(101)-oriented α-cristobalite SiO2 with surface concentrations of 2.4 × 10¹⁴ OSi(CH3)3/cm² and 2.4 × 10¹⁴ OH/cm², surface C atom (bonded to 3 H, and to C of the adsorbate; 1.4 Å below the adsorbate-free surface's top heavy atom) beside reacted HCOOH (turned into C2H5O2 (with CH3 from the slab, on Si)), adsorbed at an areal density of 0.61/nm²
functional: r2SCAN+rVV10
remark: one of several forms of this termination; other products may be lower
d_C-H: 1.09 Å
surface–adsorbate C–C bond distance: 1.51 Å